Computed values

Calculations on B on C's site next to interstitial O in 4H-SiC (space group P63mc) (4H polytype, charge +2, spin 1/2, on the quasi-cubic site of C, about Cs symmetry, nucleus: Si with 4 C at 1.85 to 1.89 Å, 4.46 Å from the atom with the most spin, mean of 2 alike) with PBEsol on HSE06 geometries yield a Voronoi spin population of the atom of 0.011 electrons. With PBEsol, we obtain for a 4-atom Zn cluster on the bare AlN(10-10) surface (lowest-energy structure found, unreacted with the surface) (remark: the same calculation in r2SCAN+rVV10 missed its lab check) an energy released per atom when isolated adatoms aggregate into the cluster (positive if exothermic) of 0.11 eV, a binding energy of one atom to the rest of the adsorbed cluster, relative to an isolated adatom (positive if bound) of 0.27 eV, a formation energy per atom with respect to bulk metal of 0.51 eV, a cluster binding energy per atom with respect to atoms in vacuum (> 0 if bound) of 1.07 eV and an E$_{frag}$ (2 + 2 atoms, fragments adsorbed) of 0.41 eV. With optB88-vdW//rev-vdW-DF2, we obtain for the conversion of Al(CH$_3$)* + H* to Al* + CH$_4$* over the nickel (111) surface (remark: this method puts whole depositions too far uphill) a ΔE of reaction with adsorbates at infinite separation of 0.66 eV. Calculations on the reaction cyclo[CH(SiH3)CHCHCHCH]* → (Cp)* + SiH3* on Si/Ti-terminated C54-TiSi2(131) (axes a < b < c) with rev-vdW-DF2 (remark: not checked against measurements) yield a ΔE of reaction with adsorbates at infinite separation of -1.24 eV. Calculations on a lone gold (Au) atom on free-standing pristine monolayer h-BN, lattice stretched 2% in both in-plane directions with rev-vdW-DF2 on r²SCAN+rVV10 geometries (remark: the same calculation in r2SCAN+rVV10 missed its lab check) yield a binding energy at the most stable site, relative to the free atom (positive = bound) of 0.40 eV and a transition-state energy relative to the isolated atom, for passage through the sheet of 7.55 eV. Calculations on the reaction HCl* → Cl* + H* on Mo(110) precovered with 8.0 Cl per nm² (1.12 nm² cell) with harmonic transition-state theory on optB88-vdW//rev-vdW-DF2 (remark: the same calculation in rev-vdW-DF2 missed its lab check on clean surfaces' barriers; the layer rearranges into a higher form than its reference, and a lower one may exist; any barrier to entering the layer is left out; the saddle is mainly another motion than the bond's breaking) yield a log10(reaction probability per collision from the gas) at 300 °C, site blocking by the layer ignored of -3.7. With DD-r²SCAN + one-dimensional multiphonon theory with HSE06 coupling, we obtain for a vacancy of O in monoclinic ZrO2 (space group P21/c) (on the O site with 3 Zr neighbours at a mean 2.09 Å, net spin 0 μB at charge +2 and 1 μB at charge +1) (remark: from an extrapolated curve; near or past the s-wave limit, so it only shows fast capture; such values missed their lab check badly, and real capture can be far faster) a σ$_n$ (direct multiphonon, 300 K, q = +2) of 1.1e-15 cm². Calculations on an isolated 1.49 nm thick (0001) slab of hexagonal Ru (space group P6$_3$/mmc, hexagonal) (7-layer slab) with PBEsol + non-self-consistent spin-orbit coupling on rescaled r²SCAN geometries yield a N(E$_F$) of 1.05 states/(eV atom). With PBEsol, we obtain for cubic MoAl$_{12}$ (space group Im-3, cubic) (crystal structure from r2SCAN) a product of bulk resistivity and electron mean free path, ρ₀λ, for constant mean free path of 21.5 ×10⁻¹⁶ Ω m². Calculations on Al on La's site next to interstitial O in hexagonal La2O3 (space group P-3m1) (in its lowest form at each charge) with r²SCAN (remark: the pair may not be bound; not checked against measurements) yield a (+1/0) level relative to the valence band maximum of 0.41 eV, a pressure coefficient of ε(+1/0) − E$_V$ of -29 meV/GPa and a ∂(E$_{CBM}$ − ε(+1/0))/∂P of 30 meV/GPa. With r²SCAN+rVV10, we obtain for tricarbonyl(trimethylenemethane)ruthenium adsorbed on a full inhibitor layer of butanethiol (bound by BuSH → C4H9S* + ½ H2; 6.1 per nm²) on bare Co(0001) surface (lateral cell area: 1.47 nm²) (remark: not checked against measurements) an adsorption energy of the intact molecule, negative when bound of -0.32 eV. Calculations on diffusion of the interstitial H along the Σ3 (111)[1-10] symmetric tilt grain boundary in CsCl-type RhAl with RPBE (remark: not checked against measurements) yield a migration barrier E$_m$, [1-10] direction of 0.62 eV, a migration barrier E$_m$, [11-2] direction of 0.62 eV, a lowest-direction migration energy relative to bulk of 0.28 eV and a migration barrier in the easiest direction minus the bulk's, plus the segregation energy of -0.56 eV. Calculations on the reaction MoOF5* + H2 → MoHF5(OH)* on amorphous TiO2 with 4.1 OH per nm², carrying the product of O-H* + MoF6 → O-MoF5* + HF (with that O pulled off the surface in the product's settled form) (cell footprint 1.46 nm², gas pressure set to 10 Pa) with transition-state theory on ωB97M-V//r²SCAN+rVV10 (remark: not checked against measurements; one patch of a glass that a learned potential made; the precursor's own reaction is doubtful; the product can fall back, so it assumes a further step that takes 1 s; the reference surface relaxed to a lower form; with estimated vibrations) yield a log10(net TOF / s⁻¹) at 150 °C, without competing reactions of -26.1, a log10(net TOF / s⁻¹) at 250 °C, without competing reactions of -20.8, a log10(net TOF / s⁻¹) at 350 °C, without competing reactions of -18.9 and a log10(net TOF / s⁻¹) at 450 °C, without competing reactions of -17.9. With r²SCAN + spin-orbit coupling, we obtain for trigonal Y$_2$CH$_2$ (space group P-3m1, trigonal) (crystal structure from r2SCAN) a ⟨v$_F$⟩ of 4.07 ×10⁵ m/s. With rev-vdW-DF2, we obtain for single-atom O adsorbate on the Si termination of tetragonal MoSi$_2$(112) a q$_{ads}$ (Bader) of -1.56 e, a work function change upon adsorption at one adsorbate per 1.24 nm² of -0.01 eV and a highest harmonic vibrational frequency of the adsorbate of 526 1/cm. Calculations on the reaction BH2* → BH* + H* (decomposition of an adsorbed fragment; the group's H moves to a surface Si atom that is three or more bonds from its site, and its B atom bonds to a surface Si atom that is two bonds from its site) at the two atoms of one dimer (Si-BH2 and Si-H) on otherwise bare Si(001)-(2×1) with one Ge atom immediately beneath the site (2.36 nm² slab cell) with rev-vdW-DF2//r²SCAN+rVV10 (remark: not checked against measurements; the path was followed in a higher electronic state; the surface rearranged as it relaxed) yield an energy of reaction of -0.27 eV. With r²SCAN+rVV10, we obtain for wurtzite Al$_{0.67}$Sc$_{0.33}$N with 8.33% Ga on the cation sublattice ((0001) layer biaxially strained by 0%, one Al$_{28}$Sc$_{16}$Ga$_4$N$_{48}$ quasirandom cell, no configurational averaging) an ECN(N) of 3.8 and a mean bond length of nitrogen atoms of 1.951 Å. With ωB97M-V//PBE0-D3(BJ), we obtain for the gas-phase reaction PtCl → Pt + Cl (remark: not checked against measurements; spin-orbit coupling is treated only roughly; a ground state's spin is unsure; the program warned about an electronic state) a bond-breaking enthalpy at 298 K of 295.8 kJ mol⁻¹, a Gibbs free energy of reaction at 298 K and 1 bar of 266 kJ mol⁻¹, a Gibbs free energy of reaction at 500 K and 1 bar of 246 kJ mol⁻¹ and a Gibbs free energy of reaction at 700 K and 1 bar of 225 kJ mol⁻¹. Calculations on an In atom (bonded to 5 O; 3.25 Å from the defect) at interstitial H (charge -1; as a hydroxyl; nearest metals Ga at 2.4 Å, In at 2.6 Å, Ga at 2.7 Å, Zn at 2.8 Å and In at 3.3 Å) in amorphous InGaZnO4 with LAK on r²SCAN geometries (remark: such values missed their lab check, which had only other elements; a learned potential made the glass; it may ionize in a larger cell; metals trap two of the electrons, and in HSE06 such forms are almost never as stable as charge +1) yield a QCC C_Q for In-115 of 139 MHz. Calculations on a single Pt atom on a free-standing 1H-MoS$_2$ sheet one layer thick, with one S vacancy on its upper face, stretched 2% biaxially with rev-vdW-DF2 on r²SCAN+rVV10 geometries (remark: not checked against measurements) yield an E$_b$(top→bottom) through the sheet, referenced to the landing site of 4.61 eV and an activation energy for passing through the sheet from below, starting from the landing site of 1.90 eV. Calculations on GaAs:Ge (F-43m, N_Ge = 8.1×10²⁰ cm⁻³, 3.7% of Ga sites) (without spin-orbit coupling, periodic arrangement of neutral dopant atoms, undoped bulk r2SCAN cell dimensions) with r²SCAN (remark: not checked against measurements; its carriers are neither clearly free nor bound; the conduction band edge is ill-defined) yield an E(lowest split CBM level, doped) − E$_{CBM}$(undoped) of -0.318 eV, a fraction of conduction-band-edge spectral weight in the lowest of the split levels of 52 %, a dopant-induced shift of the second-lowest CBM sublevel of 0.162 eV and a Bloch spectral weight of the next-to-lowest level of the split CB edge of 47 %. With r²SCAN, we obtain for cubic Si (space group Fd-3m, cubic) (shear plane (110), shear direction [1-10], remaining stresses zero) a normal strain ε$_n$ across the shear plane at γ = 1.4% of 0.0 %, a normal strain ε$_n$ across the shear plane at γ = 3.5% of -0.1 %, a normal strain ε$_n$ across the shear plane at γ = 7% of -0.2 %, a normal strain ε$_n$ across the shear plane at γ = 10.5% of -0.5 %, a normal strain ε$_n$ across the shear plane at γ = 14% of -0.9 % and a normal strain ε$_n$ across the shear plane at γ = 17.5% of -1.5 %. Calculations on the reaction O-H* + SiH2I2 → O-SiHI2* + H2 (first ligand exchange) on a-SiO$_2$ slab with a surface OH concentration of 4.1 per nm² (periodic cell with a 1.45 nm² cross section) with transition-state theory on HSE06-D3(BJ)//r²SCAN+rVV10 with a CCSD(T) cluster correction (remark: r2SCAN+rVV10 missed its lab check on barriers; a lower path may exist; one patch of a glass that a learned potential made) yield a log10(k$_f$/s⁻¹) at 300 °C starting from the adsorbed pre-reaction complex of -2.1 and a log10(k$_f$/s⁻¹) at 400 °C starting from the adsorbed pre-reaction complex of -0.1. Calculations on a free-standing (001) film of 6 cation layers cut from polar orthorhombic (Pca21) Hf0.5Zr0.5O2 (polar axis c, Hf and Zr in alternate planes, 1×2 cell, with 2 × (OH⁻ added on the positive face and H⁺ added on the negative face), doped with 1 Ge for Hf per 53 Å² cell, dopants in the outermost cation layer at the polarization's negative face) with one-shot HSE06 on r²SCAN+rVV10 orbitals and geometries (remark: not checked against measurements; includes a lasting rearrangement of the host) yield a reaction energy for Ge doping that consumes rutile GeO$_2$ and yields monoclinic HfO$_2$ of -0.878 eV per Ge.